Computed values

germanium at the Σ13 (31-40)[0001] symmetric tilt boundary of hexagonal close-packed Ru, one solute atom per 0.83 nm²
functional: r²SCAN
remark: not checked against measurements; the host has moments that may be an artifact
free-surface segregation energy from a substitutional site in bulk Ru (negative if bound) (solute left where the cleavage finds it): -2.30 eV